Simulation summary

Crystal & Symmetry & Theory & Average volume per atom [Å³ per atom] \\
\hline
Ni$_{4}$Co$_{3}$In$_{3}$ & P2/m, no. 10 & DFT-HSE06 & 15.7 \\